compound & symmetry & case & theory & remark & result & observed \\
\hline
Eu1 O2 Sr1 & #10 & - & PBE & - & shortest O nearest-neighbour distance 2.527 angstrom; distance from oxygen to the furthest atom in its first coordination sphere 2.604 angstrom & - \\
Zr2CN & C2/m & - & revPBE & - & electronic DOS in a window of about ±0.4 eV centered on the Fermi energy 0.283 states/eV per atom & - \\
FeCl2 (ferrous chloride) & - & ultrathin sheet & WC & - & work function φ 5.38 eV & - \\
Ca2ScPO6 & I4/m & - & CHGNet 0.3.0+D3(BJ) (machine-learned potential) & - & wavenumber of the lowest-lying optical phonon at the Brillouin zone centre (negative if imaginary) -50.80 cm-1 & - \\
Hf1 O6 Pb2 Zr1 & #6 & - & MACE-MPA-0+D3(BJ) (machine-learned potential) & - & ΔHf -2.71 eV/atom & - \\
ZnO (zinc oxide) & - & +4.5% [11-20]/[0001] shear strain & GLLB-SC & - & calculated band-gap energy 2.35 eV & unstrained ZnO (wurtzite, P63mc): band gap = 3.2 eV \\
Cd3ZnO4 & P1 & - & PBE & doubtful: the cells may differ in a second way, such as a distortion that only some of them made, so their differences needn't come from the stated change & E − E(C2/m ordering) -9.802 meV per atom & - \\
SrF2 & Pnma & - & PBE & without LO-TO splitting & ω_max(Γ) 355 cm-1 & SrF2 (fluorite, Fm-3m): highest zone-centre phonon = 383 cm⁻¹ (300 K) \\